| compound | symmetry | system | functional | remark | result |
|---|---|---|---|---|---|
| NiAl | Pm-3m | In on Al's site | r2SCAN | not checked against measurements | ΔEf relative to the most stable In site (Ni-rich limit set by E_f = 0 for a native defect) 0.00 eV; ΔEf relative to the most stable In site (Al-rich limit set by E_f = 0 for a native defect) 0.00 eV; formation energy relative to the most stable In site, at the midpoint of the chemical potential range 0.00 eV |
| cobalt disilicide | Fm-3m, #225 | In_Co defect | r2SCAN | not checked against measurements | ΔEf relative to the most stable In site (Co-rich limit set by E_f = 0 for a native defect) 1.52 eV; ΔEf relative to the most stable In site (Si-rich limit set by E_f = 0 for a native defect) 0.12 eV; formation energy relative to the most stable In site, at the midpoint of the chemical potential range 0.82 eV |